Computed values

When an aluminum–carbon defect pair (Al$_\text{Zr}$–C$_\text{O}$) in monoclinic ZrO$_2$ (charge +3, on the O site with 3 Zr at 2.05 to 2.16 Å, atom: Al with 4 O at 1.81 to 1.91 Å and 1 C at 1.94 Å, part of the defect) is calculated with DFT (r2SCAN), the ground-state Bader charge of Al is 2.46 e.
When a vacancy–hydrogen defect pair (V$_\text{Al}$–H$_\text{i}$) in B3 AlAs (charge -2, atom: Al with 4 As at 2.41 to 2.49 Å, 3.9 Å from the defect) is calculated with DFT (r2SCAN), the ground-state Bader charge of Al is 1.97 e and the shift in the QTAIM atomic charge of Al from its value in the defect-free crystal is -0.02 e.